At the r2SCAN level, CaIn2Ga (space group I4/mmm) shows a free-carrier plasma frequency of 6.24 eV, a Fermi velocity vF (rms) of 9.01 ×10⁵ m/s, a ρ0λ product of 12.3 ×10⁻¹⁶ Ω m², a lowest free-carrier plasma energy of 5.27 eV, a maximum plasma frequency of 6.67 eV and a product of resistivity and electron mean free path along the most favourable axis of 11.3 ×10⁻¹⁶ Ω m².
According to r2SCAN, zirconium diphosphide (space group I4/mcm) has an imaginary part of the interband dielectric function at 0.5 eV of 1.1, an imaginary part of the interband dielectric function at 0.75 eV of 4.2, an imaginary part of the interband dielectric function at 1 eV of 7.6, an imaginary part of the interband dielectric function at 1.25 eV of 9.7, an imaginary part of the interband dielectric function at 1.5 eV of 10 and an imaginary part of the interband dielectric function at 2 eV of 9.5.
According to r2SCAN, YNi6Pt6 (space group Immm) has a magnetisation μ0M of 0.40 T and a DOS spin polarization at EF of -61 %.
According to r2SCAN+rVV10, Bi2SnSe4 (space group Cmcm) has an average net Bader charge per Bi atom of 1.15 e, an average net Bader charge per Sn atom of 0.98 e and an average net Bader charge per Se atom of -0.82 e.
At the r2SCAN level, SrAg2Si2 (space group I4/mmm) shows a B0 of 78 GPa.
According to r2SCAN, K-phase YSiO2N (space group C2/c) has a me* of 0.56 mₑ.
According to r2SCAN, Hf6MnSb2 (space group P-62m) has a magnetization M of 0.00 μB/atom.
According to r2SCAN+U, CsCuBrF2 (space group Cmcm) has a distance to the convex hull of 58 meV atom⁻¹ and a calculated density of 4.79 g cm⁻³.
According to r2SCAN+rVV10, BaCaSnBr6 (space group P42nm) has a magnitude of the Ca quadrupole coupling constant of 0.642 MHz, a highest Ca NQR frequency of 0.137 MHz, an electric field gradient Vzz at Sn of -1.39 ×10²¹ V/m² and an asymmetry parameter of the electric field gradient at Sn of 0.04.
At the r2SCAN level, W3CrB4 (space group Amm2) shows a stiffness coefficient c44 of 232 GPa, a stiffness coefficient c55 of 214 GPa and a stiffness coefficient c66 of 264 GPa.
According to r2SCAN, NaTl3Be2F8 (space group P-3m1) has an average Bader volume of Na of 7.9 Å^3, an average Bader volume of Tl of 27.3 Å^3, an average Bader volume of Be of 1.3 Å^3 and an average Bader volume of F of 14.9 Å^3.
According to r2SCAN, YNiCu4 (space group P-6m2) has an electric field gradient Vzz at Y of 8.44 ×10²¹ V/m², an asymmetry parameter of the electric field gradient at Y of 0.00, an electric field gradient Vzz at Ni of -0.30 ×10²¹ V/m², an asymmetry parameter of the electric field gradient at Ni of 0.00, a magnitude of the Ni quadrupole coupling constant of 1.18 MHz and a highest Ni NQR frequency of 0.589 MHz.